{"compound": "amorphous Ta59Nb22Zr10Ga9 oxide", "method": "r²SCAN+rVV10", "remark": "a learned potential made the glass; this method failed its lab check; its conductivities tend to be low", "k_AF (T = 100 K) [W/m·K]": 0.376, "k_AF (T = 150 K) [W/m·K]": 0.506, "k_AF (T = 200 K) [W/m·K]": 0.597, "k_AF (T = 250 K) [W/m·K]": 0.663, "k_AF (T = 400 K) [W/m·K]": 0.775, "k_AF (T = 500 K) [W/m·K]": 0.813}
{"compound": "Al–Si–P–Li–O glass (17.4 at.% Al, 10.7 at.% Si, 5.5 at.% P, 3.3 at.% Li and 63 at.% O)", "method": "r²SCAN+rVV10", "remark": "a learned potential made the glass; this method failed its lab check; its conductivities tend to be low", "k_AF (T = 600 K) [W/m·K]": 1.16}
{"compound": "amorphous Hf90Al5La5 oxide", "method": "r²SCAN+rVV10", "remark": "a learned potential made the glass; this method failed its lab check; its conductivities tend to be low", "k_AF (T = 100 K) [W/m·K]": 0.413, "k_AF (T = 150 K) [W/m·K]": 0.570, "k_AF (T = 200 K) [W/m·K]": 0.692, "k_AF (T = 250 K) [W/m·K]": 0.781, "k_AF (T = 400 K) [W/m·K]": 0.926, "k_AF (T = 500 K) [W/m·K]": 0.972}
{"compound": "Ta–Hf–O glass (18.2 at.% Ta, 12.1 at.% Hf and 69.7 at.% O)", "method": "r²SCAN+rVV10", "remark": "a learned potential made the glass; this method failed its lab check; its conductivities tend to be low", "k_AF (T = 600 K) [W/m·K]": 0.883}
{"compound": "SiCN0.381 glass (2.716 g/cc)", "method": "r²SCAN+rVV10", "remark": "a learned potential made the glass; this method failed its lab check; its conductivities tend to be low", "k_AF (T = 600 K) [W/m·K]": 1.53}
{"compound": "Al–Si–O–N glass (34.1 at.% Al, 9.6 at.% Si, 28.1 at.% O and 28.1 at.% N)", "method": "r²SCAN+rVV10", "remark": "a learned potential made the glass; this method failed its lab check; its conductivities tend to be low", "k_AF (T = 600 K) [W/m·K]": 1.85}
{"compound": "Al–Hf–Zr–Si–O glass (17 at.% Al, 7.2 at.% Hf, 6.9 at.% Zr, 5.1 at.% Si and 63.8 at.% O)", "method": "r²SCAN+rVV10", "remark": "a learned potential made the glass; this method failed its lab check; its conductivities tend to be low", "k_AF (T = 100 K) [W/m·K]": 0.393, "k_AF (T = 150 K) [W/m·K]": 0.587, "k_AF (T = 200 K) [W/m·K]": 0.736, "k_AF (T = 250 K) [W/m·K]": 0.847, "k_AF (T = 400 K) [W/m·K]": 1.03, "k_AF (T = 500 K) [W/m·K]": 1.09}
{"compound": "GeTeSe glass (atomic ratio Ge:Te:Se = 30:9:61)", "method": "r²SCAN+rVV10", "remark": "a learned potential made the glass; this method failed its lab check; its conductivities tend to be low", "k_AF (T = 100 K) [W/m·K]": 0.127, "k_AF (T = 150 K) [W/m·K]": 0.135, "k_AF (T = 200 K) [W/m·K]": 0.139, "k_AF (T = 250 K) [W/m·K]": 0.141, "k_AF (T = 400 K) [W/m·K]": 0.144, "k_AF (T = 500 K) [W/m·K]": 0.145}
{"compound": "carbon glass (2.8 g/cc)", "method": "r²SCAN+rVV10", "remark": "a learned potential made the glass; this method failed its lab check; its conductivities tend to be low", "k_AF (T = 600 K) [W/m·K]": 3.13}
{"compound": "Zn–In–Al–O glass (24.2 at.% Zn, 13.9 at.% In, 6.7 at.% Al and 55.2 at.% O)", "method": "r²SCAN+rVV10", "remark": "a learned potential made the glass; this method failed its lab check; its conductivities tend to be low", "k_AF (T = 600 K) [W/m·K]": 0.829}
{"compound": "amorphous Ge11Se89", "method": "r²SCAN+rVV10", "remark": "a learned potential made the glass; this method failed its lab check; its conductivities tend to be low", "k_AF (T = 100 K) [W/m·K]": 0.119, "k_AF (T = 150 K) [W/m·K]": 0.124, "k_AF (T = 200 K) [W/m·K]": 0.127, "k_AF (T = 250 K) [W/m·K]": 0.128, "k_AF (T = 400 K) [W/m·K]": 0.129, "k_AF (T = 500 K) [W/m·K]": 0.130}
{"compound": "Al–Hf–O glass (18.2 at.% Al, 18.2 at.% Hf and 63.6 at.% O)", "method": "r²SCAN+rVV10", "remark": "a learned potential made the glass; this method failed its lab check; its conductivities tend to be low", "k_AF (T = 600 K) [W/m·K]": 1.12}